Calculated properties

cubic Ir in No. 225, free-standing wire, 1.22 nm across and running along [111],, 55 atoms per unit cell, T = 300 K, transport along the wire axis
functional: RPBE on rescaled r²SCAN geometries
remark: not checked against measurements
ballistic conductance (Fermi level shifted by -0.2 eV): 10.9 G₀
ballistic conductance (Fermi level shifted by -0.1 eV): 10.6 G₀
ballistic conductance (Fermi level shifted by +0.1 eV): 7.85 G₀
ballistic conductance (Fermi level shifted by +0.2 eV): 9.33 G₀

hexagonal tantalum nitride TaN in No. 187, free-standing wire, 1.07 nm across and running along [0001],, wire stoichiometry Ta12N12, 24 atoms in the 1D unit cell, temperature 300 K, axial current flow
functional: PBEsol + non-self-consistent spin-orbit coupling on rescaled r²SCAN geometries
remark: not checked against measurements; functionals differ widely on its moments
ballistic conductance: 9.29 G₀
ballistic conductance per cross-sectional area: 0.810 ×10¹⁵ S/m²
ratio to the bulk's ballistic conductance per area: 54.5
ratio to the bulk's conductivity (at the same constant relaxation time): 43.3

cubic Ag in No. 225, free-standing wire, 0.77 nm across and running along [111],, 19 atoms per unit cell, T = 300 K, transport along the wire axis
functional: PBEsol on rescaled r²SCAN geometries
remark: not checked against measurements
ballistic conductance (Fermi level shifted by -0.2 eV): 5.85 G₀
ballistic conductance (Fermi level shifted by -0.1 eV): 5.97 G₀
ballistic conductance (Fermi level shifted by +0.1 eV): 4.76 G₀
ballistic conductance (Fermi level shifted by +0.2 eV): 4.02 G₀

cubic intermetallic RhAl in No. 221, free-standing wire, 0.49 nm across and running along [110],, wire stoichiometry Al3Rh3, 6 atoms in the 1D unit cell, temperature 300 K, axial current flow
functional: PBEsol + non-self-consistent spin-orbit coupling on rescaled r²SCAN geometries
remark: not checked against measurements; gapped, so only thermal carriers conduct and the value is very unsure
ballistic conductance: 0.189 G₀
ballistic conductance per cross-sectional area: 0.0782 ×10¹⁵ S/m²
ratio to the bulk's ballistic conductance per area: 0.185
ratio to the bulk's conductivity (at the same constant relaxation time): 0.0869

tetragonal tungsten silicide WSi2 in No. 139, free-standing wire, 1.28 nm across and running along [001],, wire stoichiometry W25Si50, 75 atoms in the 1D unit cell, temperature 300 K, axial current flow
functional: RPBE on rescaled r²SCAN geometries
remark: not checked against measurements
ballistic conductance (Fermi level shifted by -0.2 eV): 10.9 G₀
ballistic conductance (Fermi level shifted by -0.1 eV): 11.8 G₀
ballistic conductance (Fermi level shifted by +0.1 eV): 8.50 G₀
ballistic conductance (Fermi level shifted by +0.2 eV): 7.20 G₀